compound	space group	case	theory	remark	result
monoclinic hafnium oxide	P21/c	Mg_Hf–H_i pair, net spin 1 μB at charge -2 and 0 μB at charge -3, in a metastable form at charge -2	DD-r2SCAN	one charge is never the lowest (negative U); the pair isn't bound at some charges; such values missed their lab check	lattice relaxation energy in charge state -2, starting from the relaxed structure of charge state -3 1.91 eV; lattice relaxation energy in charge state -3, starting from the relaxed structure of charge state -2 3.29 eV
α-Al2O3	R-3c	Hf on Al's site next to interstitial H, net spin 1 μB at charge +1 and 0 μB at charge 0	r²SCAN	one charge is never the lowest (negative U); such values missed their lab check	lattice relaxation energy in charge state +1, starting from the relaxed structure of charge state 0 1.60 eV; Huang–Rhys factor S for relaxation in charge state +1 from the geometry of charge state 0 29; effective vibrational energy ħΩ of the charge +1 state along the +1/0 configuration coordinate 48 meV; lattice relaxation energy in charge state 0, starting from the relaxed structure of charge state +1 1.71 eV; Huang–Rhys factor S for relaxation in charge state 0 from the geometry of charge state +1 30; effective vibrational energy ħΩ of the charge 0 state along the +1/0 configuration coordinate 50 meV
4H-silicon carbide	-	point defect B_Si, on the hexagonal site of Si, net spin 1 μB at charge 0 and 0 μB at charge -1	HISS	from an extrapolated curve; such values missed their lab check	lattice relaxation energy in charge state 0, starting from the relaxed structure of charge state -1 1.03 eV; Huang–Rhys factor S for relaxation in charge state 0 from the geometry of charge state -1 20
silicon (Si)	-	Zn_Si–Cu_i pair, net spin 1 μB at charge 0 and 0 μB at charge -1	HSE	such values missed their lab check	lattice relaxation energy in charge state 0, starting from the relaxed structure of charge state -1 0.10 eV; Huang–Rhys factor S for relaxation in charge state 0 from the geometry of charge state -1 5.2; effective vibrational energy ħΩ of the charge 0 state along the 0/-1 configuration coordinate 19 meV; lattice relaxation energy in charge state -1, starting from the relaxed structure of charge state 0 0.13 eV; Huang–Rhys factor S for relaxation in charge state -1 from the geometry of charge state 0 5.6; effective vibrational energy ħΩ of the charge -1 state along the 0/-1 configuration coordinate 22 meV
beta-silicon nitride	-	Mg_Si–Si_N pair, on the N site with 3 Si neighbours at a mean 1.73 Å, net spin 0 μB at charge +1 and 1 μB at charge 0	HSE	such values missed their lab check	lattice relaxation energy in charge state +1, starting from the relaxed structure of charge state 0 0.96 eV; Huang–Rhys factor S for relaxation in charge state +1 from the geometry of charge state 0 22; effective vibrational energy ħΩ of the charge +1 state along the +1/0 configuration coordinate 36 meV; lattice relaxation energy in charge state 0, starting from the relaxed structure of charge state +1 0.99 eV; Huang–Rhys factor S for relaxation in charge state 0 from the geometry of charge state +1 23; effective vibrational energy ħΩ of the charge 0 state along the +1/0 configuration coordinate 37 meV
alpha-quartz silica	-	P_Si–P_Si pair, net spin 0 μB at charge +2 and 1 μB at charge +1	DD-r2SCAN	one charge is never the lowest (negative U); the pair isn't bound at some charges; such values missed their lab check	lattice relaxation energy in charge state +2, starting from the relaxed structure of charge state +1 4.16 eV
wurtzite GaN	P63mc	interstitial Ta, net spin 1 μB at charge +4 and 0 μB at charge +3, in a metastable form at charge +4	HSE	the same atoms are lower as another defect; an unsure charge correction; such values missed their lab check	lattice relaxation energy in charge state +4, starting from the relaxed structure of charge state +3 0.70 eV; Huang–Rhys factor S for relaxation in charge state +4 from the geometry of charge state +3 22; effective vibrational energy ħΩ of the charge +4 state along the +4/+3 configuration coordinate 28 meV; lattice relaxation energy in charge state +3, starting from the relaxed structure of charge state +4 0.76 eV; Huang–Rhys factor S for relaxation in charge state +3 from the geometry of charge state +4 23; effective vibrational energy ħΩ of the charge +3 state along the +4/+3 configuration coordinate 28 meV
ordered Hf0.5Zr0.5O2	Pc	Si_Hf–Vac_O pair, on the O site with 2 Hf + 1 Zr neighbours at a mean 2.11 Å, net spin 1 μB at charge -1 and 0 μB at charge -2	DD-r2SCAN	it has rearranged away from the named sites; a lower electronic state was found; such values missed their lab check	lattice relaxation energy in charge state -1, starting from the relaxed structure of charge state -2 1.03 eV; Huang–Rhys factor S for relaxation in charge state -1 from the geometry of charge state -2 38; effective vibrational energy ħΩ of the charge -1 state along the -1/-2 configuration coordinate 22 meV; lattice relaxation energy in charge state -2, starting from the relaxed structure of charge state -1 0.94 eV; Huang–Rhys factor S for relaxation in charge state -2 from the geometry of charge state -1 25; effective vibrational energy ħΩ of the charge -2 state along the -1/-2 configuration coordinate 30 meV